When LiBaYCl6 in P-31c is calculated with r2SCAN+rVV10 shifted to the HSE06 gap, the onset of direct absorption at 1 per μm is 6.75 eV, the calculated onset above band gap is 0.09 eV, the onset of direct absorption at 10 per μm is 6.90 eV, the direct absorption at 589 nm is 0.00 per μm and the efficiency of an ideal solar cell 0.5 μm thick by direct absorption is 0.0 %.